Computed values

LAK run on Ge1 Si9 [Cm], +1% uniaxial strain along [010] finished: calculated bandgap energy = 1.04 eV
DFT (LDA) run on Ni2 Pd1 Pt2 [Imm2] finished: calculated bandgap energy = 0.00 eV
DFT-PBEsol run on MgO [P42/mnm], +2% uniaxial strain along [001] finished: electron effective mass = 0.35 m₀
PBE+D3(BJ) run on Pt2 Se1 Te5 Zr1 [P3m1] finished: mass density = 8.756 g/cm^3, mean NN distance = 2.718 Å, a = 3.975 Å, c lattice constant = 16.61 Å, mean Zr-site bond distance (CN = 6) = 2.827 Å
DFT-PBE run on Fe4CdB4Pb [Cmmm] finished: volume = 11.2 Å3/atom
DFT-PBE run on InSc3O6 [R3] finished: calculated minimum direct band gap = 4.105 eV
AM05 run on NiSi3P4 [I-42m], -0.75% biaxial strain in the (110) plane finished: calculated bandgap energy = 0.21 eV
PBE0 run on Mo1 Se1 Te1 [P63mc] (remark: doubtful: it includes the strain energy of another functional's geometry) finished: relative energy E_rel (reference: P-6m2 ordering) = -7.831 meV/atom
PBE+D3(BJ) run on Ga3 In1 Se4 [Cm], +2.25% uniaxial strain along [100] finished: calculated minimum direct band gap = 0.749 eV
non-SCC DFTB (tight binding) run on SiC [P-6m2] finished: relative energy vs. the R3m polymorph = 1310 meV/atom
EAM (force field) run on Al10 Mo1 W1 [P312], +1% uniaxial strain along [1-100], other dimensions held finished: strain-induced change in total energy = 0.542 meV/atom, uniaxial tensile stress (negative in compression) = 0.983 GPa
DFT (r2SCAN) run on CrTiCN [P4/mmm], -3% uniaxial strain along [100] (remark: not the ground state) finished: net spin moment = 0.70 μB per atom